Experimentally, FeO3H3 (phase not stated) has a formation enthalpy of -823 kJ/mol (298 K). At the r2SCAN+U+rVV10 level, FeO3H3 (No. 161) shows an E_f of -1.29 eV atom⁻¹.